hybrid DFT (HSE06) predicts that Ca2ScMoO6 (C2/m) (remark: doubtful) has a net moment of 0.10 μB/atom. SOGGA gives Fe3As (Pm-3n) a net moment of 1.66 μB/atom. vdW-DF2 predicts that V2FeTeS5 (Cm) has a net moment of 0.22 μB/atom. LMBJ predicts that Mn2GaLiO6 (R3) (FM) has a net moment of 0.60 μB/atom. DFT-LDA predicts that Nb2FeCa3O9 (P-3m1) (remark: doubtful: the run may have ended in a false, metastable or unconverged electronic or spin state) has a net moment of 0.27 μB/atom. hybrid DFT (HSE06) gives MnCu2AgSe4 (Ama2) a net moment of 0.25 μB/atom. PBEsol+SOC predicts that K2NaUF6 (Fm-3m) has a net moment of 0.24 μB/atom. DFT (PBEsol) predicts that PbCoRh2 (I4/mmm) has a net moment of 0.56 μB/atom.